[r2SCAN+DMFT at 600 K with a fixed double counting] V3Re4Mn (space group Im-3m), double counting: fixed, bands: r2scan, kelvin: 600: proportion of states on the magnetic ions at the poorer edge of the DMFT band gap, defined as 0 if the gap is absent or set by a broad band = 0.00 %